Benchmark for FePt2Ni (P4/mmm)

Lattice constant c
- calculated, DFT (PBE): 3.684 Å
- calculated, DFT (PBEsol): 3.632 Å
- calculated, r2SCAN meta-GGA: 3.638 Å
- lab: 3.635 Å (ferronickelplatinum)

Lattice constant a
- calculated, DFT (PBEsol): 3.81 Å
- calculated, r2SCAN meta-GGA: 3.857 Å
- calculated, DFT (PBE): 3.864 Å
- lab: 3.871 Å (ferronickelplatinum)

Density
- calculated, DFT (PBE): 15.24 g/cm³
- calculated, r2SCAN meta-GGA: 15.49 g/cm³
- calculated, r2SCAN+rVV10: 15.66 g/cm³
- calculated, DFT (PBEsol): 15.9 g/cm³
- lab: 15.39 g/cm³ (ferronickelplatinum, calculated from X-ray cell)